crystal & symmetry & case & method & remark & result \\
\hline
cyclo[C(CH2CH3)(SiI2)CHCHCHCH] adsorbate on the Si-terminated (111) surface of NiSi2 & - & - & rev-vdW-DF2 & this method missed its lab check & formation energy (against CH4(g), SiH4(g), HI(g) and H2(g)) 4.09 eV \\
freestanding (011)-oriented ZrO2 thin film 8 cation layers thick, cut from the ferroelectric orthorhombic Pca2_1 phase & - & polar axis along c, 1 HF adsorbed on each surface per 38 Å² cell & LDA on r2SCAN+rVV10 geometries & not checked against measurements & energy of the crystal that it was cut from relative to the bulk monoclinic (P21/c) phase 40.1 meV per cation \\
dimerized Si0.5Ge0.5(100)-(2×1) with all dimer atoms singly capped by hydrogen & - & etch step (*Ge)(*Si)SiF2 + HF(g) → (*Ge)SiF3 + *SiH (HF breaking the Si-Si back bond; once the site has reacted with 1 HF), at the Si that starts bonded to F at 1.60, F at 1.61, Si at 2.35 and Ge at 2.39 Å, whose 2.35 Å bond breaks, 1.22 nm² cell & r2SCAN+rVV10 & its k-points omit Γ, so the gap may be too wide; one random arrangement of the alloy & calculated gap of the thin slab with its surface states (before the step) 1.72 eV; calculated gap of the thin slab with its surface states (at the transition state) 1.58 eV; calculated gap of the thin slab with its surface states (with the products adsorbed) 1.81 eV \\
Σ67 (337)[1-10] symmetric tilt grain boundary in diamond-cubic Ge & - & - & r²SCAN & not checked against measurements; a lower structure may exist; may depend on the cell's size & work of separation 1.68 J/m² \\
low-density amorphous InGaZnO4 (5.53 g/cm³) & - & O atom (bonded to 2 In, 1 Ga and 1 Zn; 3.10 Å from the defect) at an O vacancy (charge +2; the missing O was bonded to 1 In, 1 Ga and 1 Zn; nearest metals Zn at 2.4 Å, In at 2.5 Å, Ga at 2.7 Å, Zn at 3.0 Å and In at 3.2 Å) & HSE06 on r2SCAN geometries & such values missed their lab check; a learned potential made the glass & quadrupole coupling C_Q of ¹⁷O -2.95 MHz \\
niobium aluminum nitride Nb3Al2N & P4132 & r²SCAN geometry & r²SCAN & - & product ρλ of resistivity and mean free path (constant mean free path) 37.0 ×10⁻¹⁶ Ω m² \\
gas-phase dissociative ionization e⁻ + ZnH(tBu) → ZnH + tBu⁺ + 2 e⁻ & - & - & ωB97M-V//ωB97X-D3(BJ) & not checked against measurements; unsure, as CCSD(T) disagrees & thermochemical threshold energy at 0 K 9.13 eV \\
dizirconium silicide & I4/mcm & nitrogen interstitial (N(i)) & PBEsol & not checked against measurements & formation energy relative to that of N's most stable site (extreme Zr-rich limit, where a native defect costs no energy) 0.28 eV; formation energy relative to that of N's most stable site (extreme Si-rich limit, where a native defect costs no energy) 0.00 eV; formation energy relative to that of N's most stable site (chemical potentials midway between their two extremes) 0.00 eV \\
one Ir adatom on strained Co(0001) (εxx = εyy = +3%) & - & - & transition-state theory on r2SCAN+rVV10 with RPBE's prefactor & not checked against measurements; only a scale, as the barrier is under 3 kT & rate per path of hopping in the easiest direction (25 °C) 1.3e+11 s⁻¹; rate per path of hopping in the easiest direction (100 °C) 2.2e+11 s⁻¹; rate per path of hopping in the easiest direction (250 °C) 4.2e+11 s⁻¹; rate per path of hopping in the easiest direction (400 °C) 5.9e+11 s⁻¹ \\
aqueous conversion of [InCl(H2O)5]²⁺ (octahedral, singlet) to [InCl(H2O)6]²⁺ (pentagonal bipyramidal, singlet) & - & any H2O consumed or released counted as liquid water & ωB97M-V/SMD//B3LYP-D4 with no outer waters & not checked against measurements & standard Gibbs energy change at 25 °C 16.9 kJ/mol \\
CH3CH(CH2)NC(CH3)NCH(CH3)CH3 on Al-terminated θ-CuAl2(001) & - & - & rev-vdW-DF2 & - & net Bader charge on the adsorbate -1.68 e; work function change on adsorption (one adsorbate per 1.83 nm²) -0.61 eV; highest harmonic wavenumber of the adsorbate 3144 cm-1 \\
Zr-O bond breaking by HF(aq) in ZrO2 modeled as a Zr(OH)2F-OZr(OH)3 cluster & - & plus 3 explicit H2O, etchant conc. 1 M, route beginning with attachment of the incoming group to the metal & r2SCAN-D4/SMD//B3LYP-D4 & this method missed its lab check; another path, with a much lower barrier, may be taken instead; the metal has fewer neighbors than in many solids, so may react far more easily than its film; the metal may hold too few waters; ωB97M-V's barriers on metals are below measured ones; forms with a further bridge, which can be much lower, were left out & Gibbs energy barrier at 25 °C (largest rise from the reactants or any minimum reached first) 33.0 kJ/mol; log10 of the Eyring rate per bond in s⁻¹ (25 °C, 1 mol/L of etchant) 7.0 \\
gaseous Co(EtCp)2 & - & name: bis(ethylcyclopentadienyl)cobalt & binary-encounter-Bethe (BEB) theory on Hartree-Fock orbitals with an ωB97M-V threshold & not checked against measurements; its ionization threshold is unsure; Hartree-Fock's electronic state may differ from DFT's & peak total electron-impact ionization cross section 33.4 Å²; electron energy at the peak of the ionization cross section 80 eV \\
gas-phase dissociative electron attachment e⁻ + BCl2(dmp) → BCl2⁻ + dmp & - & dmp: 3-dimethylaminopropyl & ωB97M-V//ωB97X-D3(BJ) & not checked against measurements & thermochemical threshold energy at 0 K 4.07 eV \\
amorphous HfO2 with 6.7 OH per nm² & - & reaction [C5H7O2]* + Ru(EtCp)2 → EtCp* + [C5H7O2]Ru(EtCp)* (Ru(EtCp)2 = bis(ethylcyclopentadienyl)ruthenium) at a full inhibitor layer of acetylacetone (enol) (bound by Hacac + OH* → C5H7O2* + H2O; 3.3 per nm²), 1.19 nm² cell & ωB97M-V//r2SCAN+rVV10 & not checked against measurements; from a constrained structure, not a true saddle; one patch of a glass that a learned potential made & transition-state energy (relative to the separated reactants) 4.01 eV \\
wurtzite gallium nitride & P63mc & nickel interstitial (Ni(i)), charge +2, spin 1, about C3v symmetry, nucleus: Ga with 4 N at 1.91 to 2.01 Å and 1 Ni at 2.63 Å, 2.63 Å from the atom with the most spin, mean of 3 alike & DD-PBE0 on HSE06 geometries & the sign means little, as η is near 1 & quadrupole coupling eQVzz/h of ⁶⁹Ga 23.2 MHz \\
gas-phase reaction Y(OtBu)3 + NH3 → Y(NH2)(OtBu)2 + tBuOH & - & - & transition-state theory on r2SCAN-D4//PBE0-D3(BJ) & not checked against measurements; the saddle lies below the separated products; the reactants first form a complex; the barrier from the reactants' complex may be much higher & log10 of the rate per molecule in s⁻¹ under 100 Pa of the co-reactant (200 °C) -0.8; log10 of the rate per molecule in s⁻¹ under 100 Pa of the co-reactant (300 °C) 0.8; log10 of the rate per molecule in s⁻¹ under 100 Pa of the co-reactant (400 °C) 2.0 \\
pristine aluminum (111) substrate & - & O atom (bonded to C, and to Al of the surface) of intact adsorbed acetic acid, adsorbed at a surface density of 0.91 × 10¹⁴ per cm² & r2SCAN ΔSCF on r2SCAN+rVV10 geometries & its lab check passed, but had no case like this & core-level O 1s binding energy (from the Fermi level, calibrated to one measured line) 531.06 eV \\
oxidative addition Pt(CH3)2(g) + SiH2Cl2(g) → PtH(SiHCl2)(CH3)2(g) & - & - & ωB97X-D3(BJ) & a species has a lower, rearranged form; the bond is only partly broken in the product & Hirshfeld charge on the Pt in the product 0.23 e \\
dissociative electron capture by MoCl(NH2) in the gas phase giving MoCl + NH2⁻ & - & - & r2SCAN-D4//ωB97X-D3(BJ) & not checked against measurements & thermochemical threshold energy at 0 K 2.76 eV \\
the gas-phase dissociative electron attachment e⁻ + InBr3(SMe2) → InBr2(SMe2)⁻ + Br & - & - & ωB97M-V//ωB97X-D3(BJ) & not checked against measurements & thermochemical threshold energy at 0 K 0.49 eV \\
silicon carbide & F-43m & glide on (111) with slip vector 1/2[1-10], cut between bilayers, i.e. shuffle set & LDA on r2SCAN geometries & not checked against measurements & unstable stacking fault energy (relaxed only along the normal) 3839 mJ/m² \\
the reaction SiOC(CH3)(CHC(CH3)(O))* → acac* + Si* on Mo(321) & - & acac: acetylacetonate & optB88-vdW//rev-vdW-DF2 & the same calculation in rev-vdW-DF2 missed its lab check & activation barrier from the adsorbed reactant 0.01 eV \\
amorphous SiCN:H dielectric whose H atomic fraction is 39% (represented by Si36N22C28H54) & - & one Xe atom, lowest-energy site in one cell, centered 2.96 Å from the nearest atom of the pristine glass, shortest contact Xe–H 3.05 Å & rev-vdW-DF2 on r2SCAN+rVV10 geometries & not checked against measurements; the glass is a bond-switching model & solution energy (from the free gas, negative if bound) -0.39 eV \\
clean Cu2O(111) & - & surface O atom (bonded to 3 Cu; level with the surface's top heavy atom; one of 4 alike) & HSE06 ΔSCF on r2SCAN+rVV10 geometries & its lab check passed, but had no case like this; another termination may be more stable; the surface is metastable, as it has a lower form & core-level O 1s binding energy (from the vacuum level, calibrated to one measured line) 534.98 eV; core-level O 1s binding-energy shift (relative to the substrate's own line) -0.69 eV \\
TiF4 adsorbed on Al-terminated γ-TiAl(110) & - & - & RPBE//rev-vdW-DF2 & the same calculation in rev-vdW-DF2 missed its lab check on binding energies & harmonic free energy of adsorption at 10 Pa (200 °C) -0.13 eV; harmonic free energy of adsorption at 10 Pa (300 °C) 0.15 eV; harmonic free energy of adsorption at 10 Pa (400 °C) 0.42 eV \\
gas-phase protolysis Mo(CH2CHCH2)Cp(CO)2 + HI → MoCpI(CO)2 + CH3CHCH2 & - & - & r2SCAN-D4//ωB97X-D3(BJ) & the same calculation in ωB97M-V missed its lab check on transition metals' reaction enthalpies & reaction enthalpy at 298 K 0.1 kJ/mol \\
TiBr3 + HBr abstraction channel of the gas-phase H + TiBr4 reaction & - & - & ωB97M-V//ωB97X-D3(BJ) & this method missed its lab check on transition metals' reaction enthalpies & reaction enthalpy at 298 K -89.2 kJ/mol; Gibbs energy of reaction at 100 °C and 1 bar -111.5 kJ/mol; Gibbs energy of reaction at 200 °C and 1 bar -117.5 kJ/mol; Gibbs energy of reaction at 300 °C and 1 bar -123.1 kJ/mol; Gibbs energy of reaction at 400 °C and 1 bar -128.6 kJ/mol \\
gas-phase dissociative electron attachment e⁻ + HfCl(NMe2)3 → HfCl(NMe2)2 + NMe2⁻ & - & - & PBE0-D3(BJ)//ωB97X-D3(BJ) & not checked against measurements & thermochemical threshold energy at 0 K 3.64 eV \\
calcium–lanthanum neutral-atom pair in isolation & - & lowest electronic state found, unrestricted calculation & scalar-relativistic r2SCAN & - & expectation value of S² (1.2 Å apart) 8.76; expectation value of S² (1.3 Å apart) 8.76; expectation value of S² (1.4 Å apart) 8.76; expectation value of S² (1.5 Å apart) 3.76; expectation value of S² (1.6 Å apart) 3.76; expectation value of S² (1.8 Å apart) 3.77 \\
Re & P63/mmc & Ag on Re's site at the I2 stacking fault on (0001) & r²SCAN & - & Bader charge of Ag (on the site nearest the fault plane) -0.28 e; distance from Ag to its nearest atom (on the site nearest the fault plane) 2.774 Å; Bader charge of Ag (far from the fault) -0.33 e; distance from Ag to its nearest atom (far from the fault) 2.758 Å; relaxation volume (far from the fault) 1.0 Å³ \\
regular Si-O bond near the interface of monoclinic HfO2(001) on amorphous SiO2 & - & 0.6 Å into the amorphous SiO2 from interface 1, total charge 0, reaction: Si-O + H2 → Si-H + H-O & r²SCAN & one path at one site in one model; the bonds that change differ from those named; may include a change elsewhere in the stack; not checked against measurements & energy of the initial state relative to the neutral site alone and H2 in the gas -0.03 eV; energy of the final state relative to the neutral site alone and H2 in the gas 1.04 eV \\